Within GAM, a Ca dopant on an In site (CaIn) in rock-salt InP in #225 (substitution level 1/16) is found to have a substitution energy of -1.62 eV.
A neutral Sr vacancy (VSr) in SrFrF₃ in #221 (cell size N_atoms = 35) was studied in SOGGA, where its net spin moment of the cell equals 2 μB and its largest spin moment on one atom equals 0.198 μB.
Within PBEsol, a neutral Sn-on-Te antisite (site 5 of 6) in SnGe5Te6 in Cm (36-atom cell, from the pure elements) is found to have a defect formation energy of 1.20 eV.
Within r2SCAN+D3(BJ)-ATM, a neutral Se interstitial in ZnIn3AsSe4 in P1 (36-atom cell, from the pure elements) (remark: doubtful: it includes the strain energy of another functional's geometry) is found to have a defect formation energy of 1.41 eV.
TiRh5Zn2 in I4/mmm was studied in r2SCAN, where its volume equals 13.7 Å³ per atom.
Within PBEsol, a Ru dopant on a W site (RuW) in alpha-WO₃ in #130 (substitution level 1/8) (remark: doubtful: the moment doesn't fit the electron count, so bands are partly filled on this k-mesh) is found to have a calculated gap between filled and empty levels of 0.000 eV.
Nb₂ZrHfN₄ in #156 was studied in HSE12s, where its density of states within about 0.4 eV of the Fermi level equals 0.198 states/eV per atom.
Within r2SCAN, neutral Zr on the Y site (ZrY) in Zr₃ScY₂N₆ in #12 (36-atom supercell, elemental reference states) is found to have a defect formation energy of 0.15 eV.